Formula & Case & Functional & Remark & Quadrupole coupling C_Q of ¹⁷O [MHz] \\
\hline
InGaZnO4 in the amorphous state & O atom (bonded to 2 Ga and 1 Zn; 3.43 Å from the defect) at interstitial H (charge +1; as a hydroxyl; nearest metals Ga at 2.5 Å, Zn at 2.5 Å, Zn at 2.7 Å, Ga at 2.7 Å and Ga at 2.8 Å) & LAK on r2SCAN geometries & such values missed their lab check; a learned potential made the glass; includes a lasting rearrangement of the glass & 4.75 \\